First-principles data

HfO2 on the In-terminated InAs(001) surface, As atom (bonded to 4 In at 2.63 to 2.65 Å; 8.2 Å into the InAs from the interface) in a stack / r2SCAN ΔSCF on HSE06 geometries (remark: atoms' shifts narrowly missed their lab check; one small model of the interface) / core-level As 3d binding-energy shift (relative to the mean line inside the InAs) 0.00 eV
Ni3Si (space group Pm-3m), H interstitial migration, quantum tunnelling not included / r2SCAN + harmonic transition-state theory (remark: not checked against measurements) / ratio of deuterium's diffusivity to hydrogen's (100 °C) 0.87 / ratio of deuterium's diffusivity to hydrogen's (400 °C) 0.79 / ratio of deuterium's diffusivity to hydrogen's (800 °C) 0.74
a Ga dangling bond (backed by three N) near the interface of HfO2 on GaN(0001), 0.7 Å into the GaN from interface 1, the Ga face, (0001), of GaN against HfO2, total charge 0, reaction: Ga• + H2 → Ga-H + H / LC-ωPBE (remark: one path at one site in one model; the released atom ends up bonded, not free; a doubtful saddle; no saddle lies above both ends; not checked against measurements) / energy of the transition state relative to the neutral dangling bond alone and H2 in the gas 1.04 eV
the gas-phase reaction HfCp2(OiPr)2 → HfCp2(OH)(OiPr) + propene / transition-state theory on r2SCAN-D4//PBE0-D3(BJ) (remark: not checked against measurements) / log10 of the high-pressure rate constant in s⁻¹ (200 °C) -13.4 / log10 of the high-pressure rate constant in s⁻¹ (300 °C) -8.6 / log10 of the high-pressure rate constant in s⁻¹ (400 °C) -5.2